Simulation summary

When Ir3ZnB2 (Pmma) is calculated with r2SCAN, the nearest neighbours (Ir–B) is 2.09 Å and the nearest neighbours (Zn–B) is 2.58 Å.
When Mn4CuGaC2 (P-6m2) is calculated with r2SCAN, the states at the Fermi level is 0.23 per eV per atom.
We ran r2SCAN on Mg4RhGa (I4/mcm) and found that its unscreened plasma energy of free electrons is 5.25 eV, its least unscreened plasma energy over polarisations is 4.99 eV, its lowest plasmon is 12.41 eV, its plasmonic quality −ε1/ε2 at 633 nm is 0.67, its sunlight absorbed by an opaque piece is 31 % and its daylight through a 10 nm film is 29 %.
When Sr2MnRh3Sb4 (P-4m2) is calculated with r2SCAN, the plasma frequency is 3.62 eV, the rms Fermi velocity is 4.73 ×10⁵ m/s, the resistivity times mean free path is 19.1 ×10⁻¹⁶ Ω m², the lowest plasma frequency is 1.46 eV, the highest plasma frequency is 4.31 eV and the resistivity times mean free path along best axis is 13.8 ×10⁻¹⁶ Ω m².
We ran r2SCAN on MgAu2Bi (P4/mmm) and found that its permittivity at 633 nm (ε1) is -13 and its permittivity at 633 nm (ε2) is 32.
We ran r2SCAN on SrRhGa2 (Cmcm) and found that its mean Bader basin volume (Sr) is 19.7 Å³, its mean Bader basin volume (Rh) is 23.2 Å³ and its mean Bader basin volume (Ga) is 21.0 Å³.
When Zr8Sn2C3N3 (P-3m1) is calculated with r2SCAN, the nearest neighbours (Zr–C) is 2.25 Å, the nearest neighbours (Zr–N) is 2.28 Å and the nearest neighbours (Zr–Sn) is 3.08 Å.
When Sr2PdRhN2 (Pmmm) is calculated with r2SCAN, the volume is 19 Å³ per atom.